Computed values

## a single Pd adatom at a B step (with a triangular microfacet) of Al(111)
transition-state theory on RPBE with r2SCAN+rVV10's prefactor results
remark: the same calculation in r2SCAN+rVV10 missed its lab check on barriers; the adatom is metastable, as it's lower once it enters or rearranges the surface
ledge-diffusion hop rate per path along the step bottom at 25 °C: 2100 s⁻¹
ledge-diffusion hop rate per path along the step bottom at 100 °C: 140000 s⁻¹
ledge-diffusion hop rate per path along the step bottom at 250 °C: 1.7e+07 s⁻¹
ledge-diffusion hop rate per path along the step bottom at 400 °C: 2.3e+08 s⁻¹